{"compound": "isolated Al adatom on Mg(0001) at an A step (square microfacet)", "method": "transition-state theory on RPBE with r2SCAN+rVV10's prefactor", "remark": "the same calculation in r2SCAN+rVV10 missed its lab check on barriers; the adatom is metastable, as it's lower once it enters or rearranges the surface; the prefactor is assumed, and may be tenfold off; only a scale, as the barrier is under 3 kT", "interlayer mass-transport rate per path, exchange mechanism, downward, at 100 °C [s⁻¹]": 1.5e+11, "interlayer mass-transport rate per path, exchange mechanism, downward, at 250 °C [s⁻¹]": 3.4e+11, "interlayer mass-transport rate per path, exchange mechanism, downward, at 400 °C [s⁻¹]": 5.3e+11}
{"compound": "a single Co adatom at an A step (with a square microfacet) of Au(111)", "method": "transition-state theory on r2SCAN+rVV10", "remark": "this method missed its lab check on barriers; the prefactor is assumed, and may be tenfold off", "interlayer mass-transport rate per path, exchange mechanism, downward, at 25 °C [s⁻¹]": 7.5e+10}